DFT results

At the HSE06 level, Y2CuZn (P4/mmm) shows a bulk modulus of 64 GPa.
At the SevenNet-l3i5 (machine-learned potential) level, silver lanthanum molybdate (I-4) shows a bulk modulus of 68 GPa.
At the HSE06 level, ScNb2Mg (P4/mmm) shows a bulk modulus of 105 GPa.
According to PBEsol, Ta3Mo5 (P4/mmm) has a bulk modulus of 256 GPa.
According to PBEsol, Lu3InO4F4 (P1) has a bulk modulus of 134 GPa.
According to PBEsol, Rh2AgGa3 (P4/mmm) has a bulk modulus of 148 GPa.
At the rVV10 level, Ge3S5Se (Cm) shows a bulk modulus of 40 GPa.
At the PBEsol level, MoCo2Al3 (P4/mmm) shows a bulk modulus of 188 GPa.